Computed values

harmonic transition-state theory on rev-vdW-DF2 run on the reaction Al(CH3CH(CH2)CH3)2(Cp)* → Al(CH3CH(CH2)CH3)2* + (Cp)* on Al/Sc-terminated Al3Sc(111) (remark: this method missed its lab check on barriers) finished: log10 k_fwd (s⁻¹) at 200 °C = 12.5, log10 k_fwd (s⁻¹) at 300 °C = 12.6, log10 k_fwd (s⁻¹) at 400 °C = 12.6, log10 kb (s⁻¹ per site, unit coverages) at 300 °C = 1.8, log10 of the reaction probability per gas-surface collision at 300 °C = 0.0
harmonic transition-state theory on rev-vdW-DF2 run on surface reaction CH3C(N)NC(CH2)O* + O* ⟶ CH3C(N)NC(CH)O* + OH* on the Cu(111) slab (remark: this method missed its lab check on barriers) finished: log10 of the site-normalized forward rate constant in s⁻¹ at unit coverages, 200 °C = 2.1, log10 of the site-normalized forward rate constant in s⁻¹ at unit coverages, 300 °C = 4.1, log10 of the site-normalized forward rate constant in s⁻¹ at unit coverages, 400 °C = 5.4, log10 kb (s⁻¹ per site, unit coverages) at 300 °C = 5.2
harmonic transition-state theory on optB88-vdW//rev-vdW-DF2 run on scission of SiHF* into SiF* and H* on the (100) face of the δ phase of Ni2Si terminated by Ni (axes b < a < c) (remark: the same calculation in rev-vdW-DF2 missed its lab check on barriers) finished: log10 k_fwd (s⁻¹) at 200 °C = 11.0, log10 k_fwd (s⁻¹) at 300 °C = 11.4, log10 k_fwd (s⁻¹) at 400 °C = 11.7, log10 kb (s⁻¹ per site, unit coverages) at 300 °C = 12.1
harmonic transition-state theory on optB88-vdW//rev-vdW-DF2 run on loss of one O atom from adsorbed RuO2 to the Ru(0001) surface, leaving RuO* and O*, at an oxygen precoverage of 3.9 atoms per nm², slab cell with a surface area of 1.02 nm² (remark: the same calculation in rev-vdW-DF2 missed its lab check on clean surfaces' barriers; the layer rearranges into a higher form than its reference, and a lower one may exist) finished: log10 k_fwd (s⁻¹) at 200 °C = 7.5, log10 k_fwd (s⁻¹) at 300 °C = 8.4, log10 k_fwd (s⁻¹) at 400 °C = 9.0, log10 kb (s⁻¹ per site, unit coverages) at 300 °C = 10.0
harmonic transition-state theory on rev-vdW-DF2 run on MoO2F* → MoOF* + O* on Mo(110) (remark: this method missed its lab check on barriers) finished: log10 k_fwd (s⁻¹) at 200 °C = 10.0, log10 k_fwd (s⁻¹) at 300 °C = 10.4, log10 k_fwd (s⁻¹) at 400 °C = 10.8, log10 kb (s⁻¹ per site, unit coverages) at 300 °C = 7.0
harmonic transition-state theory on optB88-vdW//rev-vdW-DF2 run on CH3CHCH* dissociation into CH3CCH* and H* on the Si-terminated C49-TiSi2(021) surface (a < c < b) (remark: the same calculation in rev-vdW-DF2 missed its lab check on barriers) finished: log10 k_fwd (s⁻¹) at 200 °C = 3.0, log10 k_fwd (s⁻¹) at 300 °C = 4.6, log10 k_fwd (s⁻¹) at 400 °C = 5.8, log10 kb (s⁻¹ per site, unit coverages) at 300 °C = 6.7
harmonic transition-state theory on optB88-vdW//rev-vdW-DF2 run on W(OH)* → WO* + H* on W(110) (remark: the same calculation in rev-vdW-DF2 missed its lab check on barriers) finished: log10 k_fwd (s⁻¹) at 200 °C = 3.1, log10 k_fwd (s⁻¹) at 300 °C = 4.6, log10 k_fwd (s⁻¹) at 400 °C = 5.7, log10 kb (s⁻¹ per site, unit coverages) at 300 °C = 0.0
harmonic transition-state theory on RPBE//rev-vdW-DF2 run on the reaction Ti(N(CH3)2)2* → Ti(CH3NCH2)(N(CH3)2)* + H* on Al-terminated γ-TiAl(110) (remark: may include the slab's own magnetism; the barrier may be too low, as DFT didn't follow the whole path) finished: log10 k_fwd (s⁻¹) at 200 °C = 7.6, log10 k_fwd (s⁻¹) at 300 °C = 8.5, log10 k_fwd (s⁻¹) at 400 °C = 9.2
harmonic transition-state theory on optB88-vdW//rev-vdW-DF2 run on surface reaction H2O_ads → OH_ads + H_ads on CoSi2(110), Co/Si termination (remark: the same calculation in rev-vdW-DF2 missed its lab check on barriers) finished: log10 k_fwd (s⁻¹) at 200 °C = 6.8, log10 k_fwd (s⁻¹) at 300 °C = 7.7, log10 k_fwd (s⁻¹) at 400 °C = 8.3, log10 kb (s⁻¹ per site, unit coverages) at 300 °C = 1.3, log10 of the reaction probability per gas-surface collision at 300 °C = -3.0
harmonic transition-state theory on r²SCAN+rVV10//rev-vdW-DF2 run on surface reaction Mo(NH2)(CO)4(ads) → Mo(NH)(CO)4(ads) + H(ads) on the Mo/N-terminated (001) plane of β-Mo2N (remark: the same calculation in rev-vdW-DF2 missed its lab check on barriers; only an estimate, as no saddle converged) finished: log10 k_fwd (s⁻¹) at 200 °C = 3.4, log10 k_fwd (s⁻¹) at 300 °C = 5.3, log10 k_fwd (s⁻¹) at 400 °C = 6.7, log10 kb (s⁻¹ per site, unit coverages) at 300 °C = 3.3
harmonic transition-state theory on optB88-vdW//rev-vdW-DF2 run on reaction Ir(acac)* + H* → Ir* + Hacac* on Si-terminated IrSi(011) (axes b < a < c), Hacac: acetylacetone (enol), acac: acetylacetonate (remark: the same calculation in rev-vdW-DF2 missed its lab check on barriers) finished: log10 of the site-normalized forward rate constant in s⁻¹ at unit coverages, 200 °C = -2.3, log10 of the site-normalized forward rate constant in s⁻¹ at unit coverages, 300 °C = 0.4, log10 of the site-normalized forward rate constant in s⁻¹ at unit coverages, 400 °C = 2.3, log10 kb (s⁻¹ per site, unit coverages) at 300 °C = 8.1
harmonic transition-state theory on rev-vdW-DF2 run on the reaction Rh(acac)(CO)2* → Rh(acac)(CO)* + CO* on Rh(211), acac: acetylacetonate (remark: this method missed its lab check on barriers) finished: log10 k_fwd (s⁻¹) at 200 °C = 11.9, log10 k_fwd (s⁻¹) at 300 °C = 12.1, log10 k_fwd (s⁻¹) at 400 °C = 12.2, log10 kb (s⁻¹ per site, unit coverages) at 300 °C = 9.2, log10 of the reaction probability per gas-surface collision at 300 °C = 0.0